DFT results

Calculations on the Ru-O pair (Ru on Ir's site and O off-centre on a vacant Ir site) in Ir (Fm-3m) (108-site supercell, 1.97 Å apart, on lattice sites 2.72 Å apart, sharing 2 host neighbours, O beside 2 Ir) with r²SCAN yield a shortest oxygen-iridium distance of 2.00 Å and an off-center displacement of O of 1.10 Å.